DFT results

formula & symmetry & functional & interband ε$_{2}$ at 0.5 eV & interband ε$_{2}$ at 0.75 eV & interband ε$_{2}$ at 1 eV & interband ε$_{2}$ at 1.25 eV & interband ε$_{2}$ at 1.5 eV & interband ε$_{2}$ at 2 eV \\
\hline
ordered Ni$_{3}$Ge$_{0.25}$Si$_{0.75}$ & P4/mmm, No. 123 & DFT-r2SCAN & 20 & 34 & 61 & 83 & 55 & 29 \\